## Mg₄ZnIn₅ (100) surface in P1̄, 10.1 Å film
hybrid DFT (HSE06) results
remark: doubtful: it includes the strain energy of another functional's geometry
surface energy: 0.58 J/m2